Simulation summary

1. the gas-phase dissociation GeMe3(SiH3)⁺ → GeMe2(SiH3)⁺ + CH3: ωB97M-V//ωB97X-D3(BJ) (remark: not checked against measurements) dissociation energy at 0 K 1.22 eV
2. gas-phase reaction Ge(SiH3)⁻ → Ge + SiH3⁻: ωB97M-V//ωB97X-D3(BJ) (remark: not checked against measurements; an atom's spin-orbit lowering may be too small) dissociation energy at 0 K 2.48 eV
3. dissociation of rearranged CHFI2⁺ into CHI2 and F⁺ in the gas phase: ωB97M-V//ωB97X-D3(BJ) (remark: not checked against measurements) dissociation energy at 0 K 12.61 eV
4. gas-phase dissociation Co(SiH3)(CO)2⁺ (rearranged) → Co(SiH3)(CO)⁺ + CO: ωB97M-V//ωB97X-D3(BJ) (remark: not checked against measurements; spin-contaminated) dissociation energy at 0 K 1.28 eV
5. the gas-phase dissociation AsCl2(OtBu)⁺ → AsCl2⁺ + OtBu: ωB97M-V//ωB97X-D3(BJ) (remark: not checked against measurements; the ion is at best metastable) dissociation energy at 0 K 2.18 eV
6. removal of one neutral chlorine atom from gaseous CCl2Br⁻ to leave CClBr⁻: ωB97M-V//ωB97X-D3(BJ) (remark: not checked against measurements) dissociation energy at 0 K 3.30 eV
7. the gas-phase dissociation GeCl2(OH2)⁺ → GeCl2 + H2O⁺: ωB97M-V//ωB97X-D3(BJ) (remark: not checked against measurements) dissociation energy at 0 K 3.90 eV
8. removal of one neutral chlorine atom from gaseous GaF2Cl⁻ to leave GaF2⁻: ωB97M-V//ωB97X-D3(BJ) (remark: not checked against measurements) dissociation energy at 0 K 3.03 eV